First-principles data

* Ge4 Ni2 Pt1 (R-3m), under biaxial strain of -2.4% in the (0001) plane: optPBE-vdW cell volume per atom 15.6 Å³/atom
* Eu4 O1 Sb2 (I4/mmm): PBEsol+SOC density of states within about 0.2 eV of the Fermi energy 1.628 states/eV per atom, maximum atom-resolved spin moment 6.594 Bohr magnetons, magnitude of the largest atomic orbital magnetic moment 0.285 Bohr magnetons